Calculated properties

- polar orthorhombic (Pca21) ZrO2 with Ca on 6.25% of the cation sites and Mo on 6.25% of the cation sites, stress-free, one quasi-random Zr28Ca2Mo2O64 cell, single domain, axis 1 the long one and 3 along the polarization as counted from fluorite: LDA (remark: not checked against measurements) stress-form piezoelectric constant (e33) -1.97 C/m², stress-form piezoelectric constant (e31) -1.58 C/m², stress-form piezoelectric constant (e32) -1.83 C/m², stress-form piezoelectric constant (e15) -0.18 C/m², stress-form piezoelectric constant (e24) 0.87 C/m²